Simulation summary

HSE06+SOC run on Si0.6875Ge0.25Sn0.0625/Si1−xGex (x = 0.5625) heterojunction (substrate: Si(110)) finished: conduction band offset of Si0.4375Ge0.5625 with respect to Si0.6875Ge0.25Sn0.0625 = 0.150 eV, valence band offset of Si0.6875Ge0.25Sn0.0625 with respect to Si0.4375Ge0.5625 = -0.097 eV, computed energy gap of Si0.6875Ge0.25Sn0.0625 = 0.586 eV, computed energy gap of Si0.4375Ge0.5625 = 0.640 eV
a dielectric-dependent hybrid+SOC run on BaTiO3/NaTaO3 on BaTiO3(001) (remark: this method failed a lab check: barrier for electrons) finished: conduction band offset of NaTaO3 with respect to BaTiO3 = 0.479 eV
HSE06+SOC run on ZnxCd1−xSe (x = 0.875)/Al0.625Ga0.375As0.5P0.5 heterojunction (substrate: GaAs(110)) (remark: this method failed a lab check: barrier for electrons) finished: conduction band offset of Al0.625Ga0.375As0.5P0.5 with respect to Zn0.875Cd0.125Se = 0.245 eV
HSE06+SOC run on In0.75Ga0.25As0.8125P0.1875/GaAs1−xSbx (x = 0.3125) heterojunction (substrate: InP(001)) finished: conduction band offset of GaAs0.6875Sb0.3125 with respect to In0.75Ga0.25As0.8125P0.1875 = 0.342 eV, valence band offset of In0.75Ga0.25As0.8125P0.1875 with respect to GaAs0.6875Sb0.3125 = -0.344 eV, computed energy gap of In0.75Ga0.25As0.8125P0.1875 = 0.630 eV, computed energy gap of GaAs0.6875Sb0.3125 = 0.628 eV
HSE06+SOC run on ZnSe1−xTex (x = 0.3125)/HgxZn1−xS (x = 0.3125) heterojunction (substrate: GaAs(001)) finished: conduction band offset of Hg0.3125Zn0.6875S with respect to ZnSe0.6875Te0.3125 = -0.704 eV, valence band offset of ZnSe0.6875Te0.3125 with respect to Hg0.3125Zn0.6875S = 0.841 eV, computed energy gap of ZnSe0.6875Te0.3125 = 1.835 eV, computed energy gap of Hg0.3125Zn0.6875S = 1.971 eV
HSE06+SOC run on Zn0.875Cd0.125Se0.4375Te0.5625/ZnTe heterojunction (substrate: ZnTe(001)) finished: conduction band offset of ZnTe with respect to Zn0.875Cd0.125Se0.4375Te0.5625 = 0.559 eV, valence band offset of Zn0.875Cd0.125Se0.4375Te0.5625 with respect to ZnTe = -0.194 eV, computed energy gap of Zn0.875Cd0.125Se0.4375Te0.5625 = 1.624 eV, computed energy gap of ZnTe = 1.989 eV
HSE06+SOC run on In0.4375Ga0.5625P/AlAs0.75P0.25 on In0.5Ga0.5P(001) finished: conduction band offset of AlAs0.75P0.25 with respect to In0.4375Ga0.5625P = -0.188 eV, valence band offset of In0.4375Ga0.5625P with respect to AlAs0.75P0.25 = 0.180 eV, computed energy gap of In0.4375Ga0.5625P = 1.935 eV, computed energy gap of AlAs0.75P0.25 = 1.927 eV
HSE06+SOC run on GaAs1−xSbx (x = 0.5)/AlAs1−xSbx (x = 0.6875) heterojunction (substrate: In0.625Ga0.375As(001)) finished: conduction band offset of AlAs0.3125Sb0.6875 with respect to GaAs0.5Sb0.5 = 0.457 eV, valence band offset of GaAs0.5Sb0.5 with respect to AlAs0.3125Sb0.6875 = 0.264 eV, computed energy gap of GaAs0.5Sb0.5 = 0.664 eV, computed energy gap of AlAs0.3125Sb0.6875 = 1.385 eV